Computed values

Within PBE0-D3(BJ)//ωB97X-D3(BJ), the reaction of Al(CH₃O)₂Cl with CH₃OH to form Al(CH₃O)₃ and HCl in the gas phase is found to have a molar reaction enthalpy ΔrH at T = 298 K of 30.0 kJ/mol.
Within r2SCAN-D4//ωB97X-D3(BJ), the oxidative addition IrH(PF₃)₃(g) + CH₄(g) → IrH₂(CH₃)(PF₃)₃(g) (remark: the same calculation in ωB97M-V missed its lab check on transition metals' reaction enthalpies) is found to have a molar reaction enthalpy ΔrH at T = 298 K of -31.9 kJ/mol.
the gas-phase protolysis MoO2F2 + (CH3)2NNH2 → MoO2(CH3N(CH3)NH)F + HF was studied in CCSD(T)//ωB97X-D3(BJ) (remark: the same calculation in ωB97M-V missed its lab check on transition metals' reaction enthalpies), where its molar reaction enthalpy ΔrH at T = 298 K equals -12.3 kJ/mol.
Within CCSD(T)//ωB97X-D3(BJ), the gas-phase ligand-exchange reaction Pt(CH₃)Cl(CO)₂ + Al(CH₃)₃ → Pt(CH₃)₂(CO)₂ + Al(CH₃)₂Cl (remark: not checked against measurements) is found to have a molar reaction enthalpy ΔrH at T = 298 K of -77.6 kJ/mol.
the gas-phase reaction Mo(N(CH3)2)4 + C6H5OH → Mo(OC6H5)(N(CH3)2)3 + HN(CH3)2 (second reactant: a molecular model of a phenolic hydroxyl; surface modeled: an oxidised carbon mask, or a resist) was studied in r2SCAN-D4//ωB97X-D3(BJ) (remark: not checked against measurements), where its molar reaction enthalpy ΔrH at T = 298 K equals -27.7 kJ/mol.
Within r2SCAN-D4//ωB97X-D3(BJ), ligand exchange between RhF₆ and SiH₃N(CH₃)₂ to give Rh(N(CH₃)₂)F₅ and SiH₃F in the gas phase (remark: not checked against measurements; spin-contaminated) is found to have a molar reaction enthalpy ΔrH at T = 298 K of -297.1 kJ/mol.
the gas-phase protolysis IrCl(CO)3 + HN(CH3)2 → Ir(N(CH3)2)(CO)3 + HCl was studied in PBE0-D3(BJ)//ωB97X-D3(BJ) (remark: the same calculation in ωB97M-V missed its lab check on transition metals' reaction enthalpies), where its molar reaction enthalpy ΔrH at T = 298 K equals 88.7 kJ/mol.